Computed values

[r2SCAN meta-GGA] N₂TiZr in P4/mmm: incompressibility = 272 GPa
[r2SCAN+rVV10] Br₃NdSc in C2/m: incompressibility = 22 GPa
[r2SCAN meta-GGA] Ga₃MgPt₃ in R3̄: incompressibility = 144 GPa
[r2SCAN meta-GGA] AgCa₂Si₃ in Fmmm: incompressibility = 68 GPa
[r2SCAN meta-GGA] GaIn₃O₆ in Ia3̄: incompressibility = 177 GPa
[r2SCAN meta-GGA] lithium cuprate in Immm: incompressibility = 100 GPa
[r2SCAN+rVV10] HgBeS2 in I-42d: incompressibility = 79 GPa
[r2SCAN meta-GGA] Ge₂KPt₄ in P4₂/mnm: incompressibility = 148 GPa